Calculated properties

CaNiGeH [P4/nmm] by DFT (PBE) → E_f -0.52 eV atom⁻¹
Ti2Rh [I4/mcm] by DFT (PBE) → calculated electronic band gap 0.00 eV; vs lab value: Ti2Rh (phase not stated): band gap = 0 eV (a metal, no gap)
Al(OH)3 [P1] by r2SCAN+rVV10 → calculated electronic band gap 6.17 eV
Na2Mg3C6Cl8 [P-3m1] by r2SCAN+rVV10 → E_f -1.49 eV atom⁻¹
Sr2ScMoO6 [I4/m] by r2SCAN meta-GGA → volume 12.8 Å³/atom
CsMnPt2 [I-42d] by DFT (PBE) → E_f 0.45 eV atom⁻¹
PmCuSi [P-62m] by r2SCAN meta-GGA → volume 19.3 Å³/atom
Ag3Au2In5Se10 [P1] by HSE06 hybrid DFT → calculated electronic band gap 1.37 eV
CuHgO2 [P2_1/c] by r2SCAN+rVV10 → E_f -0.59 eV atom⁻¹
Sr2Eu2Sb2O [I4/mmm], pair: Eu Sr by PET-OMATPES, in a cluster expansion on structures that the potential relaxed and DFT didn't (remark: or higher) → temperature of complete disorder from a cluster expansion fitted to a machine-learned potential 4000 K
FeSbS [P21/c] by DFT (PBE) → modulus of rigidity (G) 87 GPa, Young's modulus (Y) 205 GPa
K3Ba2CaBi3 [Imm2] by DFT (PBE) → volume 46.9 Å³/atom
Cs6CaP2Te [R-3m] by DFT (PBE) → density 3.14 g cm⁻³, formation energy ΔEcp relative to the most competing phases 121 meV atom⁻¹, crystal binding energy relative to isolated atoms 2.06 eV atom⁻¹
KNa(BF4)2 [R32] by HSE06 hybrid DFT → net spin moment 0.00 Bohr magnetons per atom
LiMnRuBr6 [P312], double counting: following, kelvin: 600 by PBEsol+DMFT at 600 K, paramagnetic → paramagnetic DFT+DMFT gap 0.4 eV, largest screened local moment along one axis from paramagnetic DMFT 4.8 μ_B
ZnGe5As2 [P2] by r2SCAN+rVV10 → E_f -0.09 eV atom⁻¹